{"compound": "α-cristobalite SiO₂(101) with 4.9 Q³ silanols per nm²", "system": "HfCl4 adsorbed, 1.63 nm² cell", "method": "r2SCAN+rVV10", "dipole moment change per cell upon adsorption (positive end outward = positive) [e Å]": -0.65, "ZPE correction to E_ads [eV]": 0.03, "molar entropy of adsorption (harmonic) at 250 °C and 1 bar [J/(mol K)]": -191}